Calculated properties

hexagonal Hf5Sn4 (P6_3/mcm), Bi-on-Sn substitution (8-fold site), substituted fraction x = 1/16 | DFT-HSE06 | density of states within about 0.4 eV of the Fermi energy: 0.381 states/eV per atom
SrMgZn, slab cut parallel to the (001) plane, approximately 8 Å thick, indexed in the unit cell of the ordered structure | N12-SX | density of states within about 0.2 eV of the Fermi energy: 0.618 states/eV per atom
rhombohedral Cd2BiSbO6 (R3) | DFT-PBEsol | C33: 131.0 GPa | C44: 31.94 GPa | highest Γ-point phonon frequency of the simulation cell: 635.4 cm^-1 | mixing enthalpy with respect to R3 CdBiO3 and R3 CdSbO3: -121.0 meV/atom | ν_H: 0.353 | aggregate compressional wave velocity V_P: 4.629 km s⁻¹
wolframite-type gallium tantalate(010) surface, slab thickness = 11.2 Å | DFT-r2SCAN | valence band maximum below the vacuum level: 7.86 eV
orthorhombic iron monoboride (Cmcm), Sc-on-Fe substitution, substituted fraction x = 1/12 | DFT-HSE06 | density of states within about 0.4 eV of the Fermi energy: 0.254 states/eV per atom | spin polarisation in the vicinity of the Fermi level: -18.86 % | net spin magnetic moment per cell: 27.31 Bohr magnetons | largest local magnetic moment (spin contribution): 2.821 Bohr magnetons
tetragonal ZrPd6Zn (P4/mmm), neutral Zn vacancy, 32-atom supercell, referenced to the pure elements | optB88-vdW (remark: doubtful: it includes the strain energy of another functional's geometry) | formation enthalpy: 2.41 eV
monoclinic potassium carbodiimide (C2/m), Sr-on-K substitution, substituted fraction x = 1/14 | DFT-r2SCAN | unit cell dimension a: 5.804 angstrom | lattice constant b: 5.732 angstrom | length of lattice vector c: 5.871 angstrom | average nearest-neighbor distance at the 10-coordinate dopant site: 2.930 angstrom | change in cell volume per atom: 2.836 %
Ba2AgAuO4 (P4/mmm) | DFT-PBEsol | volume: 18.1 Å^3/atom
orthorhombic Co5Ag3 (Imm2) | optPBE-vdW | density of states within about 0.2 eV of the Fermi energy: 1.050 states/eV per atom | spin polarisation in the vicinity of the Fermi level: -68.83 % | largest local magnetic moment (spin contribution): 1.682 Bohr magnetons
monoclinic K2CaBr4(100) surface (C2/m), slab thickness = 18.3 Å | N12-SX | calculated energy band gap: 5.21 eV
orthorhombic ordered K0.5Rb0.5Co2Se2 (Cmmm) | DFT-PBEsol | mass per unit volume: 5.803 g/cc | average nearest-neighbour interatomic distance: 2.522 angstrom | unit cell dimension a: 5.385 angstrom | lattice constant b: 13.34 angstrom | length of lattice vector c: 5.386 angstrom | Rb–neighbour distance averaged over the 20 closest atoms: 3.647 angstrom
orthorhombic TiHf2NbO8 (Cmmm), neutral O vacancy (next to 2 Hf and 1 Nb), simulation box of 24 atoms | TASK (remark: doubtful: the cell's symmetry or starting geometry may have kept it from a lower structure) | largest local magnetic moment (spin contribution): 0.754 Bohr magnetons
tetragonal Ba2UMnS2O4 (I4/mmm) | r2SCANh (remark: doubtful: it includes the strain energy of another functional's geometry) | mixing enthalpy with respect to Fm-3m Ba2UMnO6 and Fm-3m Ba2UMnS6: 34.94 meV/atom
monoclinic Rb2Cu2HfTe4(010) surface (C2/m), slab thickness = 8.3 Å | DFT-r2SCAN | conduction band minimum below the vacuum level: 2.60 eV
cubic Co3CdN (Pm-3m), O-on-N substitution, 25% O doping | PBEsol+DMFT | highest long-lived on-site d-electron moment in the paramagnetic (PM) phase: 0.857 Bohr magnetons | maximum short-time (τ = 0) d-shell moment: 1.552 Bohr magnetons
Y2PtTe, slab cut parallel to the (11-20) plane, slab thickness of about 10 Å, indexed in the ordered cell, Pt atoms nearest the surface replaced with Ir | DFT-HSE06 | density of states within about 0.2 eV of the Fermi energy: 0.468 states/eV per atom
ilmenite-type MgSnO3 (R-3) | DFT-HSE06 | E_form: -2.18 eV atom⁻¹
orthorhombic titanium monosilicide(010) surface (Cmcm), slab thickness = 4.7 Å | HSE12s | electron work function: 3.56 eV
tetragonal Sr2MgAu4Si3 (P-4m2) | DFT-PBEsol | unit cell dimension a: 4.382 angstrom | length of lattice vector c: 10.49 angstrom
orthorhombic Co3Ni(100) surface (Pmmn), slab thickness = 11.9 Å | DFT-HSE06 (remark: doubtful: the run may have ended in a false, metastable or unconverged electronic or spin state) | density of states within about 0.2 eV of the Fermi energy: 0.243 states/eV per atom | spin polarisation in the vicinity of the Fermi level: -18.87 % | largest local magnetic moment (spin contribution): 2.129 Bohr magnetons
tetragonal Cs4RhO4(100) surface (I4/m), slab thickness = 12.9 Å | DFT-PBEsol (remark: not the ground state) | conduction band minimum below the vacuum level: 1.51 eV
rhombohedral Sr2RuCuO6 (R3) | PBEsol+DMFT | highest long-lived on-site d-electron moment in the paramagnetic (PM) phase: 1.526 Bohr magnetons | maximum short-time (τ = 0) d-shell moment: 2.185 Bohr magnetons
tetragonal La4Y4Sc (I4/mmm) | vdW-DF3-opt1 | density of states within about 0.2 eV of the Fermi energy: 1.765 states/eV per atom
La4In3 (R-3) | BEEF-vdW | density of states within about 0.4 eV of the Fermi energy: 1.112 states/eV per atom
rhombohedral Au2Sn3(10-10) surface (R-3c), slab thickness = 8.4 Å | DFT-HSE06 | electron work function: 4.20 eV
hexagonal WTi2C2Si (P6_3/mmc) | BEEF-vdW | density of states within about 0.4 eV of the Fermi energy: 0.476 states/eV per atom
cubic Sc6Al2O (Fm-3m), S-on-O substitution, substituted fraction x = 1/4 | DFT-r2SCAN | ΔE_sub: 3.29 eV
BaRhPdSb2, slab cut parallel to the (100) plane, slab thickness of about 9 Å, indexed in the ordered cell, Rh atoms nearest the surface replaced with Ni | DFT-r2SCAN | electron work function: 3.82 eV
orthorhombic CuInHfSe4 (Imma), neutral In vacancy, 28-atom supercell, referenced to the pure elements | DFT-r2SCAN | formation enthalpy: 3.19 eV
hexagonal MnAl5 (P-62m), neutral interstitial O atom, Mn-rich case, periodic cell with 36 atoms | DFT (LDA) (remark: doubtful: it includes the strain energy of another functional's geometry) | formation enthalpy: -3.07 eV
orthorhombic MgSc3Pt2 (Pmc2_1), neutral Pt-on-Mg antisite, simulation box of 24 atoms | DFT-HSE06 | density of states within about 0.4 eV of the Fermi energy: 0.604 states/eV per atom
orpiment (As2S3) (P21/c), Bi substituting for As (site 2 of 2), 1 in 16 | MACE-MPA-0+D3(BJ) (machine-learned potential) (remark: doubtful: it relaxed to a cell whose proportions differ from the given one's by over 8%) | ΔE_sub: -0.39 eV